DFT results

formula	system	functional	remark	ω$_{harm}$ (intensity-weighted mean) [cm^-1]
α-cristobalite SiO$_{2}$(101) with a single-silanol density of 4.9 nm⁻²	band of the antisymmetric Si-C stretch of CH3 bonded to Si (mixed with the motion of the slab's own bonds; rock of CH3 bonded to Si; 2 modes per cell) at the reacting site before the step O-SiMe3* + SiCl4 → O-SiCl3* + SiMe3Cl (earlier: SiMe3(NMe2) binds at O-H and loses NMe2 as HNMe2), 1.6 nm² cell	rev-vdW-DF2	such values missed their lab check in r2SCAN+rVV10; less sure, as it couples to atoms that were held	671